Task: estimate the r2SCAN shifted to the HSE06 gap result for KZnPd2F8 (No. 2).
Answer: refractive index (589 nm, 18° from c) 0.99, refractive index for 589 nm light polarised at an angle of 37° to the a-axis 1.76 and n(589 nm) at 41° from the b axis 1.83

Task: estimate the DFT-r2SCAN result for La2ScPt7P3 (No. 119).
Answer: C11 251 GPa, C12 109 GPa, C13 134 GPa, C33 251 GPa, C44 73.8 GPa and C66 37.8 GPa

Task: estimate the DFT-r2SCAN result for ZrNi4B4 (No. 137).
Answer: 450 nm reflectance 40 %, 550 nm reflectance 54 %, 633 nm reflectance 57 % and 650 nm reflectance 56 %

Q: What does DFT-r2SCAN give for TaAg2Au8 (Immm)?
A: The formation enthalpy is 0.03 eV/atom.

Task: estimate the DFT-r2SCAN result for ZrNi (No. 51).
Answer: CIELAB lightness L* 76, CIE 1976 a* coordinate 0.00, b* 6 and chroma (C*_ab) 6

Task: estimate the DFT-r2SCAN result for Rb2PdF6 (No. 186).
Answer: ΔE_hull 0.0 meV per atom, cohesion energy 3.55 eV/atom and mass per unit volume 4.35 g/cm3

Q: What does r2SCAN+rVV10 give for In2PaBr6 (P21/c)?
A: The shortest Pa–Br bond length is 2.80 Å and the shortest In–Br bond length is 3.27 Å.

Task: estimate the r2SCAN shifted to the HSE06 gap result for Ag3SbBr2F6 (No. 12).
Answer: lowest photon energy with direct absorption coefficient α_dir ≥ 1 μm⁻¹ 3.74 eV, calculated offset of the absorption onset above the band gap 0.98 eV, lowest photon energy with direct absorption coefficient α_dir ≥ 10 μm⁻¹ 4.36 eV, absorption coefficient at 589 nm from direct transitions 0.00 per μm and theoretical maximum power conversion efficiency of a 0.5 μm thick solar cell from direct absorption 1.2 %

Task: estimate the DFT-HSE06 result for LaMn3Ga4O12 (No. 204).
Answer: calculated E_gap 4.40 eV

Task: estimate the r2SCAN+rVV10 result for Sn3As2Se6 (P-3).
Answer: calculated E_gap 0.00 eV

Task: estimate the DFT-r2SCAN result for Y2RhPt3Ge4 (No. 115).
Answer: volume 18.1 Å³ per atom

Q: What does DFT-r2SCAN give for Nb6C3N (R3)?
A: The 450 nm reflectance is 51 %, the 550 nm reflectance is 55 %, the 633 nm reflectance is 56 % and the 650 nm reflectance is 56 %.